Simulation summary

According to transition-state theory on rev-vdW-DF2//r²SCAN+rVV10, MoCl5 adsorbed on hydroxylated α-cristobalite SiO2(101) (4.9 single silanols/nm²) (cell footprint 1.63 nm²) (remark: not checked against measurements; includes a surface proton's move) has a Arrhenius activation energy of molecular desorption (250 °C) of 0.84 eV, a log10 of the rate constant of molecular desorption in s⁻¹ (150 °C) of 8.7, a log10 of the rate constant of molecular desorption in s⁻¹ (250 °C) of 10.7, a log10 of the rate constant of molecular desorption in s⁻¹ (350 °C) of 11.9 and a log10 of the rate constant of molecular desorption in s⁻¹ (450 °C) of 12.9.